Simulation summary

| Crystal | Space group | Theory | Energy of formation [eV per atom] |
|---|---|---|---|
| orthorhombic Al5O9B | Cmc21, #36 | r2SCAN+rVV10 | -3.23 |